First-principles data

bixbyite In2O3 (Ia-3), N on O's site, charge +2, spin 1/2, about C1 symmetry, nucleus: In with 5 O at 2.09 to 2.21 Å and 1 N at 2.32 Å, 2.32 Å from the atom with the most spin; DD-PBE0 on HSE06 geometries (remark: the isotropic part lacks core polarization); isotropic part of the ¹¹⁵In hyperfine interaction: -212 MHz; anisotropic ¹¹⁵In hyperfine interaction constant b (A∥ = a + 2b): 13.2 MHz
zinc-blende indium phosphide (#216), germanium dopant on a phosphorus site, charge 0, spin 1/2, about C1 symmetry, nucleus: In with 3 P at 2.56 to 2.58 Å and 1 Ge at 2.58 Å, 2.58 Å from the atom with the most spin; DD-PBE0 on HSE06 geometries (remark: sensitive to the k-mesh; the isotropic part lacks core polarization); isotropic part of the ¹¹⁵In hyperfine interaction: -66.9 MHz; anisotropic ¹¹⁵In hyperfine interaction constant b (A∥ = a + 2b): 3.01 MHz
wurtzite gallium nitride (#186), indium dopant on a gallium site complexed with an iron dopant on a gallium site, charge +1, spin 2, about Cs symmetry, nucleus: In with 4 N at 2.09 to 2.16 Å, part of the defect, 3.2 Å from the atom with the most spin; PBEsol on HSE06 geometries (remark: the isotropic part lacks core polarization); isotropic part of the ¹¹⁵In hyperfine interaction: 14.4 MHz; anisotropic ¹¹⁵In hyperfine interaction constant b (A∥ = a + 2b): 1.05 MHz
baddeleyite-type hafnia, sulfur dopant on an oxygen site complexed with an indium dopant on a hafnium site, charge 0, spin 1/2, on the O site with 3 Hf at a mean 2.08 Å, about C1 symmetry, nucleus: In with 5 O at 2.07 to 2.38 Å and 1 S at 2.36 Å, part of the defect, 2.36 Å from the atom with the most spin; DD-PBE0 on HSE06 geometries (remark: this charge is never the stable one; the isotropic part lacks core polarization); isotropic part of the ¹¹⁵In hyperfine interaction: 54.8 MHz; anisotropic ¹¹⁵In hyperfine interaction constant b (A∥ = a + 2b): 9.78 MHz